Task: estimate the revTPSS result for the (010) face of monoclinic ordered Ta0.5Nb0.5P2 (Cm) (film thickness 4.9 Å) (remark: doubtful: it includes the strain energy of another functional's geometry).
Answer: specific surface energy 2.14 J/m2